Calculated properties

Compound & Space group & System & Theory & Remark & Result \\
\hline
SrHfPb₂O₆ & #216 & - & r²SCAN & doubtful & hole effective mass (harmonic mean over directions) 1.482 mₑ \\
CuAgC₄N₆ & #38 & (001)-plane biaxial strain: +2% & r²SCAN & doubtful & hole effective mass (harmonic mean over directions) 5.073 mₑ \\
C₁₄H₁₂F₄I₂N₂ & #14 & - & r2SCAN+D3(BJ) & doubtful: two programs disagree under rVV10 & hole effective mass (harmonic mean over directions) 3.106 mₑ \\
elemental fluorine & #64 & - & LDA & doubtful & hole effective mass (harmonic mean over directions) 7.468 mₑ \\
chalcopyrite silver indium disulfide & #122 & uniaxially strained by -1.5% along [110] & r²SCAN & - & hole effective mass (harmonic mean over directions) 0.359 mₑ; elastic strain energy 0.809 meV atom⁻¹; uniaxial stress (+ tensile, − compressive) -0.653 GPa \\
C₆H₆Te₆ & #14 & - & optPBE-vdW & doubtful & hole effective mass (harmonic mean over directions) 1.589 mₑ \\
C₄Te₆ & #14 & - & rVV10 & doubtful & hole effective mass (harmonic mean over directions) 0.996 mₑ \\
Zn2Cd2S3Se & Pmm2 & - & PBEsol & - & hole effective mass (harmonic mean over directions) 0.276 mₑ; median optical transition energy 5.544 eV \\
LiNbTe₂ & #194 & - & WC & - & hole effective mass (harmonic mean over directions) 0.847 mₑ; Hill shear modulus 35.47 GPa; E_VRH 87.44 GPa; elastic stiffness constant C11 110.5 GPa; elastic stiffness constant C12 31.59 GPa \\
SnFBr & P21/m & - & TASK & - & hole effective mass (harmonic mean over directions) 0.538 mₑ \\
C13H10N4O5 & C2 & at 0.5 GPa & rVV10 & doubtful & hole effective mass (harmonic mean over directions) 3.052 mₑ \\
SrAg2S2 & C2/c & - & r²SCAN & - & hole effective mass (harmonic mean over directions) 0.901 mₑ \\
Mg4ZnSeTe4 & I-4m2 & - & vdW-DF2 & - & hole effective mass (harmonic mean over directions) 0.402 mₑ \\
CaSnO3 & R-3 & -4.5% biaxial strain in the (0001) plane, other dimensions held & HSE06 & doubtful & hole effective mass (harmonic mean over directions) 2.106 mₑ \\
nitronium nitrate (nitrogen(V) oxide) & #194 & under 2 GPa pressure & r2SCAN+D4 & doubtful & hole effective mass (harmonic mean over directions) 2.890 mₑ \\
C5H9NO6S & P-1 & +3% uniaxial strain along [001] & LDA & doubtful & hole effective mass (harmonic mean over directions) 6.967 mₑ \\